Computed values

| Formula | Theory | Remark | Result |
|---|---|---|---|
| amorphous B₁₀Co₂₂Fe₆₈ alloy | r2SCAN | a learned potential made the glass; some cells are partly ordered | harmonic cV at 100 K 0.238 kJ/(kg K); harmonic cV at 150 K 0.329 kJ/(kg K); harmonic cV at 200 K 0.380 kJ/(kg K); harmonic cV at 250 K 0.409 kJ/(kg K); harmonic cV at 300 K 0.428 kJ/(kg K); harmonic cV at 400 K 0.448 kJ/(kg K) |
| amorphous Mg₂₉W₇₁ alloy | r2SCAN | a learned potential made the glass; the alloy has partly unmixed; some cells are partly ordered | harmonic cV at 500 K 0.177 kJ/(kg K); harmonic cV at 600 K 0.179 kJ/(kg K) |
| amorphous Ge40As17Se43 | r2SCAN+rVV10 | a learned potential made the glass | harmonic cV at 100 K 0.224 kJ/(kg K); harmonic cV at 150 K 0.271 kJ/(kg K); harmonic cV at 200 K 0.293 kJ/(kg K); harmonic cV at 250 K 0.305 kJ/(kg K); harmonic cV at 300 K 0.312 kJ/(kg K); harmonic cV at 400 K 0.319 kJ/(kg K) |
| a-Hf₀.₅Lu₀.₅O₁.₇₅ | r2SCAN+rVV10 | a learned potential made the glass | harmonic cV at 100 K 0.119 kJ/(kg K); harmonic cV at 150 K 0.171 kJ/(kg K); harmonic cV at 200 K 0.211 kJ/(kg K); harmonic cV at 250 K 0.241 kJ/(kg K); harmonic cV at 300 K 0.262 kJ/(kg K); harmonic cV at 400 K 0.289 kJ/(kg K) |
| amorphous Si54H34N12 at 2.168 g/cm³ | r2SCAN+rVV10 | a learned potential made the glass | harmonic cV at 500 K 1.08 kJ/(kg K); harmonic cV at 600 K 1.15 kJ/(kg K) |
| amorphous Ta61Al19Nb12Si8 oxide | r2SCAN+rVV10 | a learned potential made the glass | harmonic cV at 500 K 0.426 kJ/(kg K); harmonic cV at 600 K 0.444 kJ/(kg K) |
| amorphous Fe69B26Ta5 | r2SCAN | a learned potential made the glass | harmonic cV at 100 K 0.203 kJ/(kg K); harmonic cV at 150 K 0.294 kJ/(kg K); harmonic cV at 200 K 0.352 kJ/(kg K); harmonic cV at 250 K 0.390 kJ/(kg K); harmonic cV at 300 K 0.415 kJ/(kg K); harmonic cV at 400 K 0.444 kJ/(kg K) |
| a-Ge₂₈Se₁₀Te₆₂ | r2SCAN+rVV10 | a learned potential made the glass | harmonic cV at 500 K 0.230 kJ/(kg K); harmonic cV at 600 K 0.230 kJ/(kg K) |
| a-Si₀.₆₄Ge₀.₃₆O₂ | r2SCAN+rVV10 | a learned potential made the glass | harmonic cV at 500 K 0.792 kJ/(kg K); harmonic cV at 600 K 0.839 kJ/(kg K) |
| amorphous Ge40Sb23Te37 | r2SCAN+rVV10 | a learned potential made the glass | harmonic cV at 100 K 0.185 kJ/(kg K); harmonic cV at 150 K 0.211 kJ/(kg K); harmonic cV at 200 K 0.222 kJ/(kg K); harmonic cV at 250 K 0.228 kJ/(kg K); harmonic cV at 300 K 0.231 kJ/(kg K); harmonic cV at 400 K 0.235 kJ/(kg K) |
| amorphous Sb11Ge10Se67Te12 | r2SCAN+rVV10 | a learned potential made the glass | harmonic cV at 500 K 0.276 kJ/(kg K); harmonic cV at 600 K 0.277 kJ/(kg K) |
| a-Si–N–H (48 at.% Si, 23 at.% N and 29 at.% H, 2.464 g/cc) | r2SCAN+rVV10 | a learned potential made the glass | harmonic cV at 500 K 1.07 kJ/(kg K); harmonic cV at 600 K 1.15 kJ/(kg K) |